When the neutral point defect V_{Si} in hexagonal Nb4InSiC2 (P-6m2) (32-atom cell, from the pure elements) is calculated with hybrid DFT (HSE06) (remark: doubtful: it includes the strain energy of another functional's geometry), the defect formation energy is 2.08 eV.
When the neutral point defect V_{O} (site 2 of 4) in orthorhombic La3CuO6 (Cmc2_1) (40-atom cell, from the pure elements) is calculated with hybrid DFT (HSE06), the defect formation energy is -0.07 eV.
When the neutral point defect V_{Au} (13-fold site) in orthorhombic Au4CuGa2 (Pbam) (28-atom cell, from the pure elements) is calculated with DFT (r2SCAN), the defect formation energy is 0.42 eV.
We ran DFT-PBEsol on the neutral point defect V_{Zn} in orthorhombic Hg3ZnS2Se2 (Pmm2) (32-atom cell, from the pure elements) and found that its defect formation energy is 2.79 eV.
We ran hybrid DFT (HSE06) on the neutral point defect Ag_{Co} in tetragonal Ru6CoAg (P4/mmm) (32-atom cell, from the pure elements) (remark: doubtful: it includes the strain energy of another functional's geometry) and found that its defect formation energy is 1.45 eV.
When the neutral point defect V_{Te} (site 5 of 9) in triclinic ordered ZnS0.1Te0.9 (P1) (40-atom cell, from the pure elements) is calculated with MACE-MPA-0 (machine-learned potential), the defect formation energy is 2.92 eV.
When a neutral Cr vacancy in Cr2Ru (Fd-3m) (24-atom cell, Ru-rich) is calculated with hybrid DFT (HSE06) (remark: doubtful: it includes the strain energy of another functional's geometry), the defect formation energy is 2.58 eV.
We ran hybrid DFT (HSE06) on a neutral Li interstitial in Ge3SSeTe (P1) (36-atom cell, from the pure elements) (remark: doubtful: it includes the strain energy of another functional's geometry) and found that its defect formation energy is -0.50 eV.
We ran PET-OMat-S (machine-learned potential) on the neutral point defect B_{i} in cubic Ni7Al (Fm-3m) (32-atom cell, Al-rich) (remark: doubtful: the cell's symmetry or starting geometry may have kept it from a lower structure) and found that its defect formation energy is 0.59 eV.
When the neutral point defect V_{Zn} (site 1 of 2) in monoclinic CdHg3Zn2Te6 (Pm) (24-atom cell, from the pure elements) is calculated with vdW-DF-cx (remark: doubtful: it includes the strain energy of another functional's geometry), the defect formation energy is 1.72 eV.
When the neutral point defect B_{i} in rhombohedral Y3Cu2Ga7 (R-3m) (48-atom cell, from the pure elements) is calculated with hybrid DFT (HSE06) (remark: doubtful: it includes the strain energy of another functional's geometry), the defect formation energy is 2.37 eV.
When a neutral Te vacancy (next to 3 W) in TaW3Se5Te3 (Pm) (24-atom cell, from the pure elements) is calculated with DFT (r2SCAN) (remark: doubtful: it includes the strain energy of another functional's geometry), the defect formation energy is 2.78 eV.